| crystal | space group | case | functional | remark | ⁷³Ge hyperfine principal value A1 (ordered by increasing magnitude) [MHz] | ⁷³Ge principal hyperfine coupling constant of intermediate magnitude [MHz] | principal ⁷³Ge HFCC of greatest magnitude [MHz] |
|---|---|---|---|---|---|---|---|
| diamond-cubic germanium | No. 227 | complex formed by substitutional carbon and substitutional nitrogen (C_Ge–N_Ge), at the measured lattice, charge 0, spin 1/2, about C3v symmetry, nucleus: Ge with 4 Ge at 2.44 to 2.50 Å, 3.88 Å from the atom with the most spin, mean of 6 alike | HSE06 | the isotropic part lacks core polarization | -3.10 | -3.22 | -4.58 |
| rutile germanium oxide | No. 136 | technetium dopant on a germanium site (Tc_Ge), charge +2, spin 1/2, about D2h symmetry, nucleus: Ge with 6 O at 1.84 to 1.92 Å, 2.96 Å from the atom with the most spin, mean of 2 alike | HSE06 | the isotropic part lacks core polarization | -30.5 | -30.8 | -34.5 |